Simulation summary

Within rVV10, a neutral Te interstitial in Nb3WSeTe7 [Cm] (36-atom cell, from the pure elements) is found to have a defect formation enthalpy ΔH_f of 2.2 eV.
A neutral missing sulfur atom (v_S) (site 3 of 3) in Ba2UCu2S5 [C2/m, #12] (30-atom host supercell, chemical potentials taken from the elemental phases) was studied in DFT (r2SCAN) (remark: doubtful: it includes the strain energy of another functional's geometry), where its defect formation enthalpy ΔH_f equals 4.3 eV.
A neutral missing fluorine atom (v_F) (site 1 of 3) in LaZnF5 [C2/c, #15] (28-atom host supercell, chemical potentials taken from the elemental phases) was studied in r2SCAN+rVV10 (remark: doubtful: it includes the strain energy of another functional's geometry), where its defect formation enthalpy ΔH_f equals 6.3 eV.
A neutral antimony self-interstitial (Sb_i) in Ga6PAs2Sb3 [Cm, #8] (36-atom host supercell, chemical potentials taken from the elemental phases) was studied in PET-OMat-S (machine-learned potential), where its defect formation enthalpy ΔH_f equals 2.9 eV.
Within r2SCAN+D4, the neutral lithium interstitial (Li_i) in Ga6N3P2As [Pm, #6] (24-atom host supercell, chemical potentials taken from the elemental phases) is found to have a defect formation enthalpy ΔH_f of 0.5 eV.
Within DFT (PBEsol), a neutral Mg-on-Eu antisite in EuMg2Sb2 [P-3m1] (30-atom cell, from the pure elements) is found to have a defect formation enthalpy ΔH_f of 2.1 eV.
A neutral missing silicon atom (v_Si) (site 1 of 12) in SnSi6 [Cm, #8] (42-atom cell, Sn-rich growth conditions) was studied in DFT-LDA (remark: doubtful: it includes the strain energy of another functional's geometry), where its defect formation enthalpy ΔH_f equals 1.5 eV.
A neutral missing selenium atom (v_Se) (site 4 of 6) in TiHfTaSe6 [P3m1, #156] (36-atom host supercell, chemical potentials taken from the elemental phases) was studied in rVV10, where its defect formation enthalpy ΔH_f equals 2.4 eV.
A neutral zinc self-interstitial (Zn_i) in SrZn3Sb3 [R-3, #148] (28-atom host supercell, chemical potentials taken from the elemental phases) was studied in PET-OMat-S (machine-learned potential), where its defect formation enthalpy ΔH_f equals -0.3 eV.
Within MACE-MPA-0 (machine-learned potential), a neutral O vacancy (next to 1 Hf and 2 Ti) in HfNbTi2O8 [C222] (36-atom cell, from the pure elements) is found to have a defect formation enthalpy ΔH_f of 6.0 eV.
A neutral missing rhodium atom (v_Rh) (site 2 of 4) in Rh8Pt3 [C2/m, #12] (33-atom cell, Rh-rich growth conditions) was studied in SevenNet-0 (machine-learned potential), where its defect formation enthalpy ΔH_f equals 1.1 eV.
Within hybrid DFT (HSE06), a neutral Rh vacancy (site 1 of 3) in La2Rh4CuSn3 [P-4m2] (30-atom cell, from the pure elements) (remark: doubtful: it includes the strain energy of another functional's geometry) is found to have a defect formation enthalpy ΔH_f of 1.6 eV.
A neutral missing nitrogen atom (v_N) in Ga2Al2NP3 [R3m, #160] (32-atom host supercell, chemical potentials taken from the elemental phases) was studied in vdW-DF3-opt2 (remark: doubtful: it includes the strain energy of another functional's geometry), where its defect formation enthalpy ΔH_f equals 2.7 eV.
A neutral Sn-on-Ge antisite (site 1 of 3) in SnGe4O9 [C2] (28-atom cell, from the pure elements) was studied in AM05 (remark: doubtful: it includes the strain energy of another functional's geometry), where its defect formation enthalpy ΔH_f equals 0.6 eV.
A neutral missing indium atom (v_In) in ScPd5In2 [I4/mmm, #139] (32-atom host supercell, chemical potentials taken from the elemental phases) was studied in DFT (PBEsol), where its defect formation enthalpy ΔH_f equals 1.3 eV.
The neutral argon interstitial (Ar_i) in Tl2ZrSe3 [P2_1/m, #11] (24-atom host supercell, chemical potentials taken from the elemental phases) was studied in OFR2 (remark: doubtful: it includes the strain energy of another functional's geometry), where its defect formation enthalpy ΔH_f equals 1.5 eV.